K2PtCl6-type rubidium hexachlorotitanate(IV)
functional: DFT-r2SCAN
remark: doubtful
hole mass (harmonic mean over directions): 1.585 m_e

cubic boron monoarsenide in F4̄3m, (111) in-plane biaxial strain of +1.6%
functional: GFN1-xTB (tight binding)
hole mass (harmonic mean over directions): 0.203 m_e
energy relative to the unstrained cell: 7.980 meV/atom
mean in-plane stress, positive in tension: 5.910 GPa

HfNbC2 in R-3m
functional: DFT-PBE
volume: 11.7 Å³/atom

antifluorite Rb2Te in Fm-3m
functional: DFT-PBE
remark: doubtful
hole mass (harmonic mean over directions): 2.393 m_e

Ti₂Ag in I4/mmm
functional: DFT-PBEsol
density of states within about 0.2 eV of the Fermi level: 0.746 states/eV per atom
mean Fermi velocity: 3.175 10⁵ m/s
shear modulus (Hill average): 46.50 GPa
Young's modulus (Hill average): 124.1 GPa
elastic constant C11: 209.7 GPa
elastic constant C12: 43.66 GPa

dolomite CaMgC₂O₆ in R3̄
functional: SCAN
mean electron mass: 1.65 m_e

GaAlN₂ in R3̄m
functional: PET-OMAD-S (machine-learned potential)
bulk modulus: 253 GPa

Be₅Pt in F4̄3m
functional: DFT (LDA)
calculated band gap: 0.16 eV